DFT results

We ran WC on sodium yttrium gold chloride (Na2YAuCl6) [Fm-3m] (under 6 GPa) and found that its hole eff. mass (directional harmonic avg.) is 0.631 m_e.

We ran r2SCAN on NaLaHfTiO6 [F-43m] (remark: doubtful) and found that its hole eff. mass (directional harmonic avg.) is 1.395 m_e.

When scandium lutetium oxide (ScLuO3) [P-3m1] is calculated with PBE, the hole eff. mass (directional harmonic avg.) is 0.875 m_e.

We ran PBE+D3(BJ) on Li4GeCS6 [Cm] (remark: doubtful) and found that its hole eff. mass (directional harmonic avg.) is 0.921 m_e.

When scandium aluminum nitride (Sc6AlN7) [C2/m] is calculated with PBE (remark: doubtful: the gap is so narrow that the bands may be inverted), the hole eff. mass (directional harmonic avg.) is 0.367 m_e.

We ran rev-vdW-DF2 on Sc2CH2 [I-4m2] and found that its hole eff. mass (directional harmonic avg.) is 0.609 m_e.

We ran WC on ordered Ba0.5Sr0.5TiO3 [P4mm] (+3% (001) biaxial strain) (remark: doubtful) and found that its hole eff. mass (directional harmonic avg.) is 1.176 m_e.

We ran r2SCAN+rVV10 on ordered W0.75Mo0.25O3 [P4] (-1% (001) biaxial strain) (remark: doubtful) and found that its hole eff. mass (directional harmonic avg.) is 1.358 m_e.

When HfZr2SiO8 [I-4] (under 15 GPa) is calculated with WC, the hole eff. mass (directional harmonic avg.) is 1.957 m_e.

We ran LDA on Mo2SSe3 [P-3m1] (+1.5% biaxial strain in the (0001) plane, other dimensions held) and found that its hole eff. mass (directional harmonic avg.) is 0.772 m_e, its E(ε) − E(0) is 6.543 meV per atom and its average in-plane normal stress (+ tensile, − compressive) is 3.586 GPa.

We ran LDA on baddeleyite (ZrO2) (-1.5% (001) biaxial strain) (remark: doubtful) and found that its hole eff. mass (directional harmonic avg.) is 2.632 m_e.

We ran PBEsol on SrPbHfTiO6 [Pmm2] (-1.2% uniaxial deformation along [100]) and found that its hole eff. mass (directional harmonic avg.) is 0.534 m_e, its E(ε) − E(0) is 1.395 meV per atom and its uniaxial tensile stress (negative in compression) is -2.723 GPa.

When SiGe [P3m1] (+1.5% shear strain between [1-100] and [0001]) is calculated with LDA (remark: doubtful: the gap is so narrow that the bands may be inverted), the hole eff. mass (directional harmonic avg.) is 0.141 m_e.

When strontium lead titanium oxide (SrPbTi2O6) [P4/mmm] (+2.25% (001) biaxial strain) is calculated with PBEsol (remark: doubtful), the hole eff. mass (directional harmonic avg.) is 1.715 m_e.

We ran PBEsol on BaSrZr2O6 [P4/mmm] (remark: doubtful) and found that its hole eff. mass (directional harmonic avg.) is 1.233 m_e.

We ran PBEsol on In2GaAlO6 [Cm] (remark: doubtful: the differences between the cells may be largely numerical noise or rounding) and found that its hole eff. mass (directional harmonic avg.) is 7.135 m_e.